Simulation summary

Calculations on an ordered GaP0.5Sb0.5(11-20) slab in P3m1 (4.1 Å film) with DFT-PBE yield an electron affinity (EA) of 3.61 eV.

With DFT-PBE, we obtain for a neutral nickel-site vacancy (site 1 of 2) in CoNi3Si8 in C2/m (36-atom cell) a density of states within about 0.4 eV of the Fermi energy of 0.265 states/eV per atom.